First-principles data

formula & space group & case & method & remark & result \\
\hline
monoclinic Ge$_{2}$SSe$_{3}$ & Cm, No. 8 & -2.4% biaxial strain in the (001) plane & r2SCANh & - & calculated minimum direct band gap 2.019 eV \\
tetragonal Hg$_{2}$SnGeP$_{4}$ & I-4, No. 82 & - & evGW@r2SCAN & - & calculated minimum direct band gap 0.504 eV \\
Ag2CdZrTe4 & I-42m & - & HSE03 & - & calculated minimum direct band gap 1.386 eV \\
Ba2HFCl2 & P-4m2 & - & HSE12 & - & calculated minimum direct band gap 5.449 eV; G$_{VRH}$ 19.60 GPa; Young's modulus (Voigt–Reuss–Hill average) 50.54 GPa; C11 70.38 GPa; C12 21.12 GPa; C13 30.50 GPa \\
monoclinic LiHSe & Cc, No. 9 & +1.6% uniaxial strain along [001] & r2SCAN & - & calculated minimum direct band gap 3.298 eV \\
orthorhombic OsAsSb & Pmn2$_{1}$, No. 31 & - & r2SCAN & - & calculated minimum direct band gap 1.005 eV \\
rhombohedral Sc$_{2}$YAl$_{2}$N$_{5}$ & R3m, No. 160 & - & SOGGA & doubtful: the gap is so narrow that the bands may be crossed or inverted & calculated minimum direct band gap 0.981 eV \\
rhombohedral Al$_{5}$PBi$_{2}$Sb$_{2}$ & R3m, No. 160 & +1.6% biaxial strain in the (0001) plane & HSE06 & - & calculated minimum direct band gap 0.364 eV \\
orthorhombic LuGeNO$_{2}$ & Imma, No. 74 & on the lattice of LaGeNO2 & HSE06 & - & calculated minimum direct band gap 2.012 eV \\
CdZn2S2Se & R3m & - & r2SCAN & - & calculated minimum direct band gap 1.234 eV \\
orthorhombic Mg$_{2}$CdO$_{3}$ & Immm, No. 71 & - & TASK & - & calculated minimum direct band gap 2.323 eV \\
monoclinic BaCaSn$_{2}$Te$_{4}$ & P2/m, No. 10 & - & HISS+SOC & - & calculated minimum direct band gap 1.487 eV \\